Simulation summary

MgO (Fm-3m), at 3 GPa by PET-OMAD-S (machine-learned potential) -> longitudinal sound speed in the polycrystalline material 9.829 km s⁻¹, polycrystalline transverse sound velocity 6.047 km s⁻¹, θ<sub>D</sub> from the mean sound velocity 947.4 K [observed: MgO (periclase, Fm-3m) at ambient pressure: Debye temperature 946 K (single crystal); MgO (rock salt, Fm-3m) at ambient pressure: longitudinal speed of sound 9.709 km/s (293 K, Hill average of single-crystal constants, resonance), transverse speed of sound 6.049 km/s (300 K, Hill average from single-crystal constants, ultrasonic pulse)]
tetragonal Al<sub>3</sub>W<sub>2</sub> (No. 139) by PET-OMat-S (machine-learned potential) -> bulk modulus B 153 GPa
B3 AlP by GW (G₀W₀@PBEsol) -> computed band gap 2.3 eV [observed: band gap 2.45 eV (300 K)]
Ga3N2Sb (I-4m2) by PET-OMAD-S (machine-learned potential) -> cell volume per atom 16 Å³ per atom
cubic AsB by GW (G₀W₀@PBE) -> computed band gap 1.8 eV [observed: band gap 1.81 eV (cubic)]
Al2AsSb (P-4m2), at 4 GPa by LDA -> electron band mass 0.16 mₑ
Nb, ε_[110] = -3%, uniaxial by r²SCAN -> density 8.585 g/cm^3, average nearest-neighbor distance 2.808 Å, shortest Nb–neighbor distance in the first coordination shell 2.808 Å, maximum distance from Nb to its first-shell neighbors 2.910 Å, mean ε<sub>trans</sub> 1.469 % [observed: unstrained Nb (Im-3m): density 8.57 g/cm³ (at STP)]
tetragonal CuKTe (No. 129) by PBEsol -> hole eff. mass (directional harmonic avg.) 0.315 mₑ
orthorhombic C<sub>4</sub>MoRuW<sub>2</sub> (No. 25) by PBEsol -> lowest zone-center optical phonon frequency (negative if imaginary) 166.4 cm-1, e-ph coupling constant 0.360, electron mean free path (EMFP) at 300 K 7.249 nm
hexagonal CNV<sub>2</sub> (No. 187) by r²SCAN -> lowest zone-center optical phonon frequency (negative if imaginary) 301.8 cm-1, phonon-limited basal-plane resistivity at 300 K 28.77 micro-ohm cm, c-axis resistivity due to electron-phonon scattering at 300 K 7.802 micro-ohm cm, e-ph coupling constant 0.478, electron mean free path (EMFP) at 300 K 5.640 nm
Ag (Fm-3m), +1.5% shear strain between [110] and [001] by PBEsol -> ρ(300 K) 2 micro-ohm cm [observed: unstrained Ag (Fm-3m): resistivity 1.59 μΩ cm (DC)]
rhombohedral AlInN<sub>2</sub> (No. 160), +1% (0001) biaxial strain by PBEsol -> polycrystalline transverse sound velocity 3.711 km s⁻¹, θ<sub>D</sub> from the mean sound velocity 523.6 K